First-principles data

Calculations on a single Zn adatom at a close-packed step of Nb(110) with transition-state theory on PBEsol (remark: the same calculation in r2SCAN+rVV10 missed its lab check on barriers) yield a hop frequency per pathway for crossing the descending step at 25 °C of 75000 s⁻¹, a hop frequency per pathway for crossing the descending step at 100 °C of 2.2e+06 s⁻¹, a hop frequency per pathway for crossing the descending step at 250 °C of 1.1e+08 s⁻¹ and a hop frequency per pathway for crossing the descending step at 400 °C of 9e+08 s⁻¹. With transition-state theory on RPBE with PBEsol's prefactor, we obtain for a single In adatom at a close-packed step of Ta(110) (remark: the same calculation in r2SCAN+rVV10 missed its lab check on barriers) a hop frequency per pathway for crossing the descending step at 25 °C of 28000 s⁻¹, a hop frequency per pathway for crossing the descending step at 100 °C of 1e+06 s⁻¹, a hop frequency per pathway for crossing the descending step at 250 °C of 5.9e+07 s⁻¹ and a hop frequency per pathway for crossing the descending step at 400 °C of 5.7e+08 s⁻¹. Calculations on an isolated Sn adatom at the A-type step (square microfacet) of Re(0001) with transition-state theory on RPBE with r2SCAN+rVV10's prefactor (remark: the same calculation in r2SCAN+rVV10 missed its lab check on barriers) yield a hop frequency per pathway for crossing the descending step at 25 °C of 4e+09 s⁻¹, a hop frequency per pathway for crossing the descending step at 100 °C of 1.3e+10 s⁻¹ and a hop frequency per pathway for crossing the descending step at 250 °C of 5.2e+10 s⁻¹. With transition-state theory on PBEsol with r2SCAN+rVV10's prefactor, we obtain for isolated Fe(ads) at step B (triangular microfacet) of Au(111) (remark: the same calculation in r2SCAN+rVV10 missed its lab check on barriers) a hop frequency per pathway for crossing the descending step at 25 °C of 530 s⁻¹, a hop frequency per pathway for crossing the descending step at 100 °C of 49000 s⁻¹, a hop frequency per pathway for crossing the descending step at 250 °C of 8.5e+06 s⁻¹ and a hop frequency per pathway for crossing the descending step at 400 °C of 1.5e+08 s⁻¹. Calculations on a single Al adatom at a B step (with a triangular microfacet) of Pt(111) with transition-state theory on r2SCAN+rVV10 with PBEsol's prefactor (remark: this method missed its lab check on barriers; the slab's magnetism may be an artefact) yield a hop frequency per pathway for crossing the descending step at 25 °C of 370000 s⁻¹, a hop frequency per pathway for crossing the descending step at 100 °C of 9.7e+06 s⁻¹, a hop frequency per pathway for crossing the descending step at 250 °C of 4e+08 s⁻¹ and a hop frequency per pathway for crossing the descending step at 400 °C of 3.2e+09 s⁻¹. With transition-state theory on RPBE with PBEsol's prefactor, we obtain for an isolated Mg adatom at the A-type step (square microfacet) of Rh(111) (remark: the same calculation in r2SCAN+rVV10 missed its lab check on barriers) a hop frequency per pathway for crossing the descending step at 25 °C of 410000 s⁻¹, a hop frequency per pathway for crossing the descending step at 100 °C of 9.1e+06 s⁻¹, a hop frequency per pathway for crossing the descending step at 250 °C of 3.1e+08 s⁻¹ and a hop frequency per pathway for crossing the descending step at 400 °C of 2.2e+09 s⁻¹. Calculations on isolated Au(ads) at step B (triangular microfacet) of Zn(0001) with transition-state theory on PBEsol with r2SCAN+rVV10's prefactor (remark: the same calculation in r2SCAN+rVV10 missed its lab check on barriers; the adatom is metastable, as it's lower once it enters or rearranges the surface) yield a hop frequency per pathway for crossing the descending step at 25 °C of 4e+10 s⁻¹. Calculations on a single Pt adatom at a B step (with a triangular microfacet) of Pd(111) with transition-state theory on PBEsol (remark: the same calculation in r2SCAN+rVV10 missed its lab check on barriers; the adatom is metastable, as it's lower once it enters or rearranges the surface; the program warned about an electronic state) yield a hop frequency per pathway for crossing the descending step at 25 °C of 0.0098 s⁻¹, a hop frequency per pathway for crossing the descending step at 100 °C of 7.2 s⁻¹, a hop frequency per pathway for crossing the descending step at 250 °C of 13000 s⁻¹ and a hop frequency per pathway for crossing the descending step at 400 °C of 870000 s⁻¹.